Calculated properties

At the DFT (PBEsol) level, the (0 0 1) FeY2C2 surface [C2/m] (5.6 Å thick layer) shows a density of states within about 0.2 eV of the Fermi level of 0.864 states/eV per atom, a spin polarisation near the Fermi level of 2.76 % and a largest spin moment on one atom of 0.807 μB.
At the DFT (PBEsol) level, Ag-site Ni (Ni_Ag) (site 2 of 5) in Sn2CuAg5 [Fmm2] (sublattice concentration 1/20) shows a density of states within about 0.4 eV of the Fermi level of 0.301 states/eV per atom.
At the r2SCAN meta-GGA level, the (0 1 0) AgYSi surface [Pnma] (8.3 Å thick layer) shows a work function of 3.8 eV.
At the r2SCAN meta-GGA level, the (0 1 0) Sc6Se5S surface [C2/m] (11.4 Å thick layer) shows a work function of 3.0 eV.
According to HISS, Mg-site Zn (Zn_Mg) in CaTi2O4-type Al2MgO4 (sublattice concentration 1/6) has a calculated widest gap near the Fermi level of 8.138 eV and a calculated gap between filled and empty levels of 8.138 eV.
According to DFT (PBEsol), LaMn12 [I4/mmm] (remark: doubtful) has a density of states within about 0.4 eV of the Fermi level of 1.373 states/eV per atom, a spin polarisation near the Fermi level of -3.75 % and a largest spin moment on one atom of 1.249 μB.
According to DFT (PBEsol), the (11-20) Zn2IrSr surface [R-3m] (4.3 Å thick layer) has a density of states within about 0.2 eV of the Fermi level of 0.428 states/eV per atom.
At the DFT (PBEsol) level, a neutral Co antisite on the Sb site (Co_Sb) (next to 2 Co) in Co3RhSb12 [R-3] (32-atom simulation cell) shows a net spin moment of the cell of 2 μB and a largest spin moment on one atom of 1.653 μB.
According to HSE06 hybrid DFT, Sc-site Lu (Lu_Sc) (next to 6 Ag, 2 Bi and 6 Sc) in BiAg5Sc6 [C2/m] (sublattice concentration 1/12) has a density of states within about 0.4 eV of the Fermi level of 0.562 states/eV per atom.
At the r2SCAN meta-GGA level, W substituting for Mo in TiMoAl4 [I-4m2] (1 in 4) shows a density of states within about 0.4 eV of the Fermi level of 0.560 states/eV per atom.
According to DFT-LDA, the (1 0 0) InNi5 surface [Cmmm] (3.6 Å thick layer) has a magnetic moment of 0.4 μB/atom.
According to r2SCAN+D3(BJ)-ATM, Bi substituting for Se (site 3 of 3) in ZrSe3 [P21/m] (16.7% Bi) has a calculated gap between filled and empty levels of 0.000 eV.
At the HSE06 hybrid DFT level, Rh-site Ag (Ag_Rh) in Al8Rh2Ti [Immm] (sublattice concentration 1/6) shows a density of states within about 0.4 eV of the Fermi level of 0.213 states/eV per atom.
At the BEEF-vdW level, a neutral vacant Ge site (Va_Ge) (site 8 of 11) in SnGe15 [Amm2] (32-atom simulation cell, Sn-rich chemical potentials) (remark: doubtful: it includes the strain energy of another functional's geometry) shows a formation energy of 1.8 eV.
At the r2SCAN+rVV10 level, LiRbCl2 [P4/nmm] shows a formation energy of -2.2 eV/atom.
According to HLE16, Sn2SSe3 [Cm] has a hole mass (harmonic mean over directions) of 0.734 m_e.
According to DFT (PBEsol), the (001) surface of Ti2NbPt3 [Imma] (5.9 Å film) has a surface energy of 2.5 J/m2.
At the r2SCAN meta-GGA level, the (11-20) Cu3Pt surface [R-3m] (6.6 Å thick layer) shows a surface energy of 1.9 J/m2.
According to r2SCAN meta-GGA, the (1 0 0) Pd7Nb surface [I4/mmm] (5.9 Å thick layer) has a calculated band gap of 0.0 eV.
According to HSE06 hybrid DFT, the (0 1 0) Co3RbO6 surface [C2/m] (4.2 Å thick layer) (remark: doubtful) has a calculated band gap of 1.7 eV.
According to HSE12s, Au substituting for Cu (5-fold site) in Sr2MnCu3As4 [P-4m2] (16.7% Au) (remark: not the ground state) has a density of states within about 0.4 eV of the Fermi level of 0.103 states/eV per atom, a spin polarisation near the Fermi level of 11.32 %, a net spin moment of the cell of 9.894 μB and a largest spin moment on one atom of 4.573 μB.
According to HSE06 hybrid DFT, ScAl3N4 [P-43m] has a calculated band gap of 4.5 eV.
According to SevenNet-0 (machine-learned potential), beta-NaS has an elastic constant C44 of 10.37 GPa, a Poisson's ratio (Hill average) of 0.288, a longitudinal speed of sound in a polycrystal of 4.271 km/s, a transverse speed of sound in a polycrystal of 2.329 km/s and an elastic Debye temperature of 273.0 K.
According to r2SCAN+rVV10, Se-site Fe (Fe_Se) (site 1 of 2) in γ-InSe (sublattice concentration 1/14) has a lattice constant a of 4.012 Å, a lattice constant c of 24.33 Å, a mean distance from the doped site to its 3 nearest neighbours of 2.824 Å and a change in volume per atom of -4.325 %.